Computed values

Within LDA, trigonal cobalt iridium nickel silicide (CoIr$_3$Ni$_2$Si$_3$) (space group P3m1, #156) is found to have an average DOS within approximately ±0.2 eV of the Fermi level of 0.896 states/eV per atom, a spin polarization ratio near the Fermi energy of -5.51 % and a largest local magnetic moment (spin contribution) of 0.421 μB.
Within r2SCAN, tetragonal Ru-Cu-Al compound RuCuAl$_2$ (space group P4/mmm, #123) is found to have an average DOS within approximately ±0.2 eV of the Fermi level of 0.357 states/eV per atom and a mean Fermi speed of 6.654 10⁵ m/s.
tetragonal Ta-W-Co compound TaWCo$_6$ (space group P4/mmm, #123) was studied in PBE, where its average DOS within approximately ±0.2 eV of the Fermi level equals 0.908 states/eV per atom, its spin polarization ratio near the Fermi energy equals 10.69 % and its largest local magnetic moment (spin contribution) equals 0.232 μB.
Within LDA, orthorhombic Nb-Ru-Cu-Al compound Nb$_2$Ru$_4$CuAl$_3$ (space group Amm2, #38) is found to have an average DOS within approximately ±0.2 eV of the Fermi level of 0.523 states/eV per atom.